Simulation summary

crystal	system	theory	remark	result
chromium–tin neutral-atom pair in isolation	lowest electronic state found, relative to the separate atoms	scalar-relativistic MP2	not checked against measurements	two-body interaction energy at 0.7 Å separation 604.9 eV; two-body interaction energy at 0.8 Å separation 369.5 eV; two-body interaction energy at 0.9 Å separation 238.7 eV; two-body interaction energy at 1 Å separation 158.8 eV; two-body interaction energy at 1.1 Å separation 105.6 eV; two-body interaction energy at 1.2 Å separation 71.27 eV
fluorine–zirconium neutral-atom pair in isolation	lowest electronic state found, relative to the separate atoms	scalar-relativistic LDA	not checked against measurements	two-body interaction energy at 0.45 Å separation 990.3 eV; two-body interaction energy at 0.5 Å separation 738.4 eV; two-body interaction energy at 0.6 Å separation 419.5 eV; two-body interaction energy at 0.7 Å separation 235.9 eV; two-body interaction energy at 0.8 Å separation 132.6 eV; two-body interaction energy at 0.9 Å separation 75.57 eV
titanium–rubidium neutral-atom pair in isolation	lowest electronic state found, relative to the separate atoms	scalar-relativistic CCSD(T)	not checked against measurements	two-body interaction energy at 1.5 Å separation 19.92 eV; two-body interaction energy at 1.6 Å separation 13.83 eV; two-body interaction energy at 1.8 Å separation 6.699 eV; two-body interaction energy at 2 Å separation 3.353 eV
an isolated pair of neutral Sr and Cd atoms	lowest electronic state found, relative to the separate atoms	scalar-relativistic r²SCAN	not checked against measurements	two-body interaction energy at 0.3 Å separation 10805.7 eV; two-body interaction energy at 0.35 Å separation 7381.9 eV; two-body interaction energy at 0.4 Å separation 5191.6 eV; two-body interaction energy at 0.45 Å separation 3658.9 eV; two-body interaction energy at 0.5 Å separation 2660.7 eV; two-body interaction energy at 0.6 Å separation 1522.0 eV
phosphorus–indium neutral-atom pair in isolation	lowest electronic state found, relative to the separate atoms	scalar-relativistic r²SCAN	not checked against measurements	two-body interaction energy at 2 Å separation -0.403 eV; two-body interaction energy at 2.2 Å separation -1.573 eV
an isolated pair of neutral As and Kr atoms	lowest electronic state found, relative to the separate atoms	scalar-relativistic LDA	not checked against measurements	two-body interaction energy at 1.3 Å separation 44.30 eV; two-body interaction energy at 1.4 Å separation 29.78 eV; two-body interaction energy at 1.5 Å separation 20.00 eV; two-body interaction energy at 1.6 Å separation 13.44 eV; two-body interaction energy at 1.8 Å separation 6.123 eV; two-body interaction energy at 2 Å separation 2.904 eV
cobalt–zinc neutral-atom pair in isolation	lowest electronic state found, relative to the separate atoms	scalar-relativistic MP2	not checked against measurements	two-body interaction energy at 2.2 Å separation -0.213 eV
sulfur–lead neutral-atom pair in isolation	lowest electronic state found, relative to the separate atoms	scalar-relativistic MP2	not checked against measurements	two-body interaction energy at 0.4 Å separation 3640.7 eV; two-body interaction energy at 0.45 Å separation 2595.5 eV; two-body interaction energy at 0.5 Å separation 1895.0 eV; two-body interaction energy at 0.6 Å separation 1079.4 eV; two-body interaction energy at 0.7 Å separation 645.9 eV; two-body interaction energy at 0.8 Å separation 391.7 eV
an isolated pair of neutral Ga and Y atoms	lowest electronic state found, relative to the separate atoms	scalar-relativistic r²SCAN	not checked against measurements	two-body interaction energy at 1.3 Å separation 40.12 eV; two-body interaction energy at 1.4 Å separation 26.68 eV; two-body interaction energy at 1.5 Å separation 17.77 eV; two-body interaction energy at 1.6 Å separation 11.82 eV; two-body interaction energy at 1.8 Å separation 5.057 eV; two-body interaction energy at 2 Å separation 1.598 eV
silver–platinum neutral-atom pair in isolation	lowest electronic state found, relative to the separate atoms	scalar-relativistic LDA	not checked against measurements; lacks spin-orbit coupling, which matters here	two-body interaction energy at 1.8 Å separation 4.194 eV; two-body interaction energy at 2 Å separation -0.684 eV; two-body interaction energy at 2.2 Å separation -2.461 eV; two-body interaction energy at 2.4 Å separation -2.912 eV
an isolated pair of neutral Cl and Ag atoms	lowest electronic state found, relative to the separate atoms	scalar-relativistic PBE0	not checked against measurements	two-body interaction energy at 2 Å separation -2.439 eV
boron–titanium neutral-atom pair in isolation	lowest electronic state found, relative to the separate atoms	scalar-relativistic CCSD(T)	not checked against measurements; less sure, as one determinant describes the pair poorly	two-body interaction energy at 1 Å separation 19.40 eV; two-body interaction energy at 1.6 Å separation -0.416 eV
isolated neutral Tc–Tc atom pair	lowest electronic state found, relative to the separate atoms	scalar-relativistic MP2	not checked against measurements; less sure, as one determinant describes the pair poorly; far from CCSD(T), as second order isn't enough	two-body interaction energy at 1.5 Å separation 3.363 eV
iron–rhodium neutral-atom pair in isolation	lowest electronic state found, relative to the separate atoms	scalar-relativistic PBE0	not checked against measurements	two-body interaction energy at 0.25 Å separation 11817.4 eV; two-body interaction energy at 0.3 Å separation 7573.9 eV; two-body interaction energy at 0.35 Å separation 5083.2 eV; two-body interaction energy at 0.4 Å separation 3532.6 eV; two-body interaction energy at 0.45 Å separation 2522.5 eV; two-body interaction energy at 0.5 Å separation 1851.8 eV
an isolated pair of neutral Se and Mo atoms	lowest electronic state found, relative to the separate atoms	scalar-relativistic r²SCAN	not checked against measurements	two-body interaction energy at 0.3 Å separation 8980.5 eV; two-body interaction energy at 0.35 Å separation 6002.9 eV; two-body interaction energy at 0.4 Å separation 4173.7 eV; two-body interaction energy at 0.45 Å separation 3028.8 eV; two-body interaction energy at 0.5 Å separation 2198.4 eV; two-body interaction energy at 0.6 Å separation 1164.6 eV
calcium–silver neutral-atom pair in isolation	lowest electronic state found, relative to the separate atoms	scalar-relativistic Hartree-Fock	not checked against measurements	two-body interaction energy at 0.25 Å separation 9768.9 eV; two-body interaction energy at 0.3 Å separation 6519.4 eV; two-body interaction energy at 0.35 Å separation 4390.6 eV; two-body interaction energy at 0.4 Å separation 3074.5 eV; two-body interaction energy at 0.45 Å separation 2224.2 eV; two-body interaction energy at 0.5 Å separation 1650.8 eV